DFT-r2SCAN run on orthorhombic Ba₅Ag₆ [Cmmm] finished: 300 K resistivity of 8-nm-wide square nanowires from r2SCAN, corrected for spin-orbit interaction where applicable = 44.5 μΩ cm, Drude scattering time τ at 300 K = 14.9 fs, phonon contribution to the resistivity at 77 K from Ziman's formula with the r2SCAN functional and any spin-orbit coupling (SOC) correction = 9.86 μΩ cm, r2SCAN plasma frequency = 2.77 eV, temperature coefficient of the phonon-limited resistivity at 300 K (r2SCAN, with any spin-orbit correction) = 0.339 % per K, maximum-to-minimum directional resistivity ratio from r2SCAN with any spin-orbit coupling correction = 2.22
DFT-r2SCAN run on rhombohedral DyGa₃ [R3̄m] finished: 300 K resistivity of 8-nm-wide square nanowires from r2SCAN, corrected for spin-orbit interaction where applicable = 44.5 μΩ cm, electron Drude lifetime τD at T = 300 K from r2SCAN, with spin–orbit correction if any = 11.0 fs, phonon contribution to the resistivity at 77 K from Ziman's formula with the r2SCAN functional and any spin-orbit coupling (SOC) correction = 5.77 μΩ cm, unscreened plasma frequency (r2SCAN, spin-orbit corrected where applicable) = 3.75 eV, temperature coefficient of the phonon-limited resistivity at 300 K (r2SCAN, with any spin-orbit correction) = 0.352 % per K, maximum-to-minimum directional resistivity ratio = 1.68
DFT-r2SCAN run on TmRh3C [Pm-3m] finished: 300 K resistivity of 8-nm-wide square nanowires from r2SCAN, corrected for spin-orbit interaction where applicable = 204.6 μΩ cm, electron Drude lifetime τD at T = 300 K from r2SCAN, with spin–orbit correction if any = 56.8 fs, phonon contribution to the resistivity at 77 K from Ziman's formula with the r2SCAN functional and any spin-orbit coupling (SOC) correction = 4.33 μΩ cm, unscreened plasma frequency (r2SCAN, spin-orbit corrected where applicable) = 1.78 eV, temperature coefficient of the phonon-limited resistivity at 300 K = 0.378 % per K, maximum-to-minimum directional resistivity ratio from r2SCAN with any spin-orbit coupling correction = 1.00
DFT-r2SCAN run on Nb₂Co₃Si Laves phase finished: 300 K resistivity of 8-nm-wide square nanowires from r2SCAN, corrected for spin-orbit interaction where applicable = 120.2 μΩ cm, electron Drude lifetime τD at T = 300 K from r2SCAN, with spin–orbit correction if any = 4.3 fs, phonon-limited electrical resistivity at 77 K from the Ziman formula = 21.03 μΩ cm, unscreened plasma frequency (r2SCAN, spin-orbit corrected where applicable) = 3.05 eV, temperature coefficient of the phonon-limited resistivity at 300 K (r2SCAN, with any spin-orbit correction) = 0.358 % per K, maximum-to-minimum directional resistivity ratio from r2SCAN with any spin-orbit coupling correction = 1.19
DFT-r2SCAN run on Nb2NiAs [P21/m] finished: 300 K resistivity of 8-nm-wide square nanowires from r2SCAN, corrected for spin-orbit interaction where applicable = 54.2 μΩ cm, electron Drude lifetime τD at T = 300 K from r2SCAN, with spin–orbit correction if any = 9.3 fs, phonon contribution to the resistivity at 77 K from Ziman's formula with the r2SCAN functional and any spin-orbit coupling (SOC) correction = 7.80 μΩ cm, unscreened plasma frequency (r2SCAN, spin-orbit corrected where applicable) = 3.19 eV, temperature coefficient of the phonon-limited resistivity at 300 K (r2SCAN, with any spin-orbit correction) = 0.364 % per K, maximum-to-minimum directional resistivity ratio = 1.93
DFT-r2SCAN run on Sc5GeSe5 [C2/m] finished: 300 K resistivity of 8-nm-wide square nanowires from r2SCAN, corrected for spin-orbit interaction where applicable = 46.6 μΩ cm, electron Drude lifetime τD at T = 300 K from r2SCAN, with spin–orbit correction if any = 21.7 fs, phonon-limited electrical resistivity at 77 K from the Ziman formula = 3.26 μΩ cm, unscreened plasma frequency (r2SCAN, spin-orbit corrected where applicable) = 2.82 eV, temperature coefficient of the phonon-limited resistivity at 300 K (r2SCAN, with any spin-orbit correction) = 0.382 % per K, maximum-to-minimum directional resistivity ratio from r2SCAN with any spin-orbit coupling correction = 1.27
DFT-r2SCAN run on orthorhombic BaNiIn₂ [Cmcm] finished: 300 K resistivity of 8-nm-wide square nanowires from r2SCAN, corrected for spin-orbit interaction where applicable = 42.0 μΩ cm, Drude scattering time τ at 300 K = 11.4 fs, phonon contribution to the resistivity at 77 K from Ziman's formula with the r2SCAN functional and any spin-orbit coupling (SOC) correction = 6.85 μΩ cm, r2SCAN plasma frequency = 3.59 eV, temperature coefficient of the phonon-limited resistivity at 300 K (r2SCAN, with any spin-orbit correction) = 0.345 % per K, maximum-to-minimum directional resistivity ratio from r2SCAN with any spin-orbit coupling correction = 2.06
DFT-r2SCAN run on H-phase Ti₂AlC finished: 300 K resistivity of 8-nm-wide square nanowires from r2SCAN, corrected for spin-orbit interaction where applicable = 16.8 μΩ cm, electron Drude lifetime τD at T = 300 K from r2SCAN, with spin–orbit correction if any = 28.1 fs, phonon contribution to the resistivity at 77 K from Ziman's formula with the r2SCAN functional and any spin-orbit coupling (SOC) correction = 0.66 μΩ cm, unscreened plasma frequency (r2SCAN, spin-orbit corrected where applicable) = 3.95 eV, temperature coefficient of the phonon-limited resistivity at 300 K (r2SCAN, with any spin-orbit correction) = 0.449 % per K, maximum-to-minimum directional resistivity ratio from r2SCAN with any spin-orbit coupling correction = 3.95
DFT-r2SCAN run on monoclinic Ba₃LaO₄ [C2/m] finished: 300 K resistivity of 8-nm-wide square nanowires from r2SCAN, corrected for spin-orbit interaction where applicable = 58.9 μΩ cm, electron Drude lifetime τD at T = 300 K from r2SCAN, with spin–orbit correction if any = 11.9 fs, phonon contribution to the resistivity at 77 K from Ziman's formula with the r2SCAN functional and any spin-orbit coupling (SOC) correction = 4.10 μΩ cm, unscreened plasma frequency (r2SCAN, spin-orbit corrected where applicable) = 3.52 eV, temperature coefficient of the phonon-limited resistivity at 300 K (r2SCAN, with any spin-orbit correction) = 0.385 % per K, maximum-to-minimum directional resistivity ratio = 1.20
DFT-r2SCAN run on orthorhombic Sc₅Al₂O₂ [Imma] finished: 300 K resistivity of 8-nm-wide square nanowires from r2SCAN, corrected for spin-orbit interaction where applicable = 95.9 μΩ cm, electron Drude lifetime τD at T = 300 K from r2SCAN, with spin–orbit correction if any = 13.3 fs, phonon-limited electrical resistivity at 77 K from the Ziman formula = 16.05 μΩ cm, unscreened plasma frequency (r2SCAN, spin-orbit corrected where applicable) = 1.79 eV, temperature coefficient of the phonon-limited resistivity at 300 K (r2SCAN, with any spin-orbit correction) = 0.382 % per K, maximum-to-minimum directional resistivity ratio from r2SCAN with any spin-orbit coupling correction = 3.65
DFT-r2SCAN run on monoclinic YC [C2/m] finished: 300 K resistivity of 8-nm-wide square nanowires from r2SCAN, corrected for spin-orbit interaction where applicable = 59.4 μΩ cm, electron Drude lifetime τD at T = 300 K from r2SCAN, with spin–orbit correction if any = 8.7 fs, phonon contribution to the resistivity at 77 K from Ziman's formula with the r2SCAN functional and any spin-orbit coupling (SOC) correction = 8.14 μΩ cm, unscreened plasma frequency (r2SCAN, spin-orbit corrected where applicable) = 3.05 eV, temperature coefficient of the phonon-limited resistivity at 300 K (r2SCAN, with any spin-orbit correction) = 0.405 % per K, maximum-to-minimum directional resistivity ratio = 2.03
DFT-r2SCAN run on Y2Ni3Si5 [Ibam] finished: 300 K resistivity of 8-nm-wide square nanowires from r2SCAN, corrected for spin-orbit interaction where applicable = 37.0 μΩ cm, electron Drude lifetime τD at T = 300 K from r2SCAN, with spin–orbit correction if any = 18.6 fs, phonon contribution to the resistivity at 77 K from Ziman's formula with the r2SCAN functional and any spin-orbit coupling (SOC) correction = 2.50 μΩ cm, unscreened plasma frequency (r2SCAN, spin-orbit corrected where applicable) = 3.37 eV, temperature coefficient of the phonon-limited resistivity at 300 K (r2SCAN, with any spin-orbit correction) = 0.398 % per K, maximum-to-minimum directional resistivity ratio = 1.85